Computed values

With DFT (PBEsol), we obtain for a Eu atom occupying a Ba lattice site in FeBaO3 [Pm-3m, #221] (1/7 substitution) a lattice constant a of 3.867 Å, a mean distance from the doped site to its 12 nearest neighbours of 2.653 Å and a change in volume per atom of -1.438 %.
With DFT (PBEsol), we obtain for Pb3Cu2In2 [P2/m] a lattice constant a of 3.355 Å, a lattice constant b of 3.255 Å, a lattice constant c of 15.02 Å, a density of 9.972 g/cm³, a mean distance to the nearest neighbour of 2.984 Å and a mean distance from Pb to its 4 nearest neighbours of 2.935 Å.
With DFT (PBEsol), we obtain for a neutral native In interstitial in AlGa4InSb6 [P2, #3] (supercell size: 24 atoms, reference: pure elements) (remark: doubtful) a formation energy of 1.69 eV.
Calculations on the (110) face of AlRu4Ta3 [P4/mmm, #123] (6.5-Å-thick slab) with r2SCAN meta-GGA yield a work function of 4.70 eV.
Calculations on an atomically thin sheet of SnSbTe3 [P21/m, #11] (thickness 1 layer) with DFT-LDA yield a work function of 5.10 eV.
Calculations on a neutral Sn-site vacancy (site 2 of 2) in BiSn5Y8 [I-4, #82] (supercell size: 28 atoms, reference: pure elements) with r2SCAN meta-GGA yield a formation energy of 3.50 eV.
Calculations on the (001) face of Pt12W [Im-3, #204] (3.7-Å-thick slab) with GAM (remark: doubtful: it includes the strain energy of another functional's geometry) yield a surface energy of 1.67 J/m2.
Calculations on a neutral Ge-site vacancy in ordered Sn0.125Ge0.25Si0.625 [I-42m, #121] (supercell size: 32 atoms, reference: pure elements) with DFT-LDA (remark: doubtful: it includes the strain energy of another functional's geometry) yield a formation energy of 3.45 eV.
With r2SCAN meta-GGA, we obtain for the (11-20) face of CuAgBa2 [R3m, #160] (4.6-Å-thick slab) a mean distance to the nearest neighbour of 2.880 Å, a distance between the film's outermost nuclei of 2.491 Å and a shortest distance between two atoms of 2.570 Å.
Calculations on Li6S2Se [I4/mmm, #139] with PET-OMat-S (machine-learned potential) yield a formation energy of -1.33 eV/atom.
Calculations on fluorite-type In2Pt with SG4 yield a density of states within about 0.4 eV of the Fermi level of 0.378 states/eV per atom.
Calculations on Mn substituting for Ga in Ga2S2Te [I41md] (1 in 12) with DFT (PBEsol) yield a net spin moment of the cell of 4 μB and a largest spin moment on one atom of 3.567 μB.
With MS-B86bl, we obtain for the (001) face of InK4Br5 [I4/m, #87] (13.1-Å-thick slab) an ionization energy of 4.95 eV.
With PBEsol+DMFT, we obtain for the (100) face of Sn4CoMn [I422, #97] (12.9-Å-thick slab) a computed band gap of 0.00 eV.
With r2SCAN meta-GGA, we obtain for ordered ZnAs1.25P0.75 [P1, #1] an onset of strong absorption (10 per μm) of 2.136 eV, a reflectance at 589 nm of 36.84 %, a refractive index at 589 nm of 4.045, an extinction coefficient at 589 nm of 0.406, a refractive index at 193 nm of 1.713 and an extinction coefficient at 193 nm of 2.571.
Calculations on BiScO3 [P-1, #2] with DSH yield a computed widest gap near the Fermi level of 3.832 eV and a computed gap between filled and empty levels of 3.832 eV.
Calculations on neutral B in an interstitial position in Sn3AgPd12 [P4/mmm, #123] (supercell size: 32 atoms, reference: pure elements) with MS0 (remark: doubtful: it includes the strain energy of another functional's geometry) yield a formation energy of -0.65 eV.
Calculations on the (110) face of AuMgBa2 [P4/mmm, #123] (8.5-Å-thick slab) with HSE06 hybrid DFT (remark: doubtful: it includes the strain energy of another functional's geometry) yield a surface energy of 0.41 J/m2.
With HSE06 hybrid DFT, we obtain for the (100) face of NiRu3Y4 [I4/mmm, #139] (4.7-Å-thick slab) a density of states within about 0.2 eV of the Fermi level of 0.698 states/eV per atom.
Calculations on a neutral Sc-site vacancy in a sheet of ScSeCl (supercell size: 36 atoms, reference: pure elements) with HSE06 hybrid DFT (remark: doubtful: it includes the strain energy of another functional's geometry) yield a formation energy of 7.84 eV.
With HSE06 hybrid DFT, we obtain for CrAsTe [Pca21, #29] a lattice constant a of 6.380 Å, a lattice constant b of 6.390 Å, a lattice constant c of 6.383 Å, a density of 6.497 g/cm³, a mean distance to the nearest neighbour of 2.572 Å and a shortest distance between two atoms of 2.557 Å.
Calculations on a Ti atom occupying an In lattice site (site 1 of 3) in In7Te10 [R32, #155] (1/14 substitution) with r2SCAN meta-GGA (remark: doubtful: the run may have ended in a false, metastable or unconverged electronic or spin state) yield a substitution energy of 0.83 eV.
With HSE06 hybrid DFT, we obtain for a neutral Br-site vacancy (next to 2 Mg) in MgRb2CsBr5 [Immm, #71] (36-site supercell) a computed widest gap near the Fermi level of 3.628 eV, a computed gap between filled and empty levels of 0.765 eV, a net spin moment of the cell of 1 μB and a largest spin moment on one atom of 0.073 μB.
Calculations on the (110) face of Mn3CrV4 [P4/mmm, #123] (10.1-Å-thick slab) with DFT (PBEsol) yield a work function of 4.81 eV.